{"compound": "Sb2 adsorbed on single-layer 1T-PtSe2", "system": "lowest-energy 2D structure, lying flat", "method": "r2SCAN+rVV10", "shortest Sb-Sb internuclear distance in the cluster [Å]": 2.61, "shortest interatomic distance to Se in the surface [Å]": 2.69, "Q_Bader of the cluster [e]": 0.34, "cluster-projected net spin moment, Hirshfeld scheme [Bohr magnetons]": 0.0, "E_adh (vs. isolated cluster at its as-adsorbed geometry, positive if bound) [eV]": 0.64}
{"compound": "a 6-atom Sb cluster on TiN(111), with a full layer of F in the places of the next N", "system": "lowest flat-lying form", "method": "r2SCAN+rVV10", "remark": "an idealized termination", "shortest Sb-Sb internuclear distance in the cluster [Å]": 2.71, "shortest interatomic distance to F in the surface [Å]": 3.48, "Q_Bader of the cluster [e]": 0.12, "cluster-projected net spin moment, Hirshfeld scheme [Bohr magnetons]": 0.0, "E_adh (vs. isolated cluster at its as-adsorbed geometry, positive if bound) [eV]": 0.94}
{"compound": "4-atom antimony cluster supported on the bare (10-10) surface of wurtzite ZnO", "system": "energetically preferred 3D or upright adsorption geometry", "method": "r2SCAN+rVV10", "shortest Sb-Sb internuclear distance in the cluster [Å]": 2.82, "shortest interatomic distance to O in the surface [Å]": 2.05, "Q_Bader of the cluster [e]": 0.47, "cluster-projected net spin moment, Hirshfeld scheme [Bohr magnetons]": 0.0, "E_adh (vs. isolated cluster at its as-adsorbed geometry, positive if bound) [eV]": 3.07}
{"compound": "4-atom Sb cluster on hydroxylated monoclinic HfO2(-111), with 2.3 terminal OH and 2.3 bridging OH per nm²", "system": "lowest-energy 2D structure, lying flat", "method": "r2SCAN+rVV10", "remark": "the flat form isn't level", "shortest Sb-Sb internuclear distance in the cluster [Å]": 2.75, "shortest interatomic distance to O in the surface [Å]": 2.22, "Q_Bader of the cluster [e]": 0.15, "cluster-projected net spin moment, Hirshfeld scheme [Bohr magnetons]": 0.0, "E_adh (vs. isolated cluster at its as-adsorbed geometry, positive if bound) [eV]": 1.92}